DFT results

C10H24Cu2N4O8 (space group P-1), at 2 GPa
functional: r2SCAN+D3(BJ)
remark: not the ground state
magnetic moment per atom: 0.04 μB per atom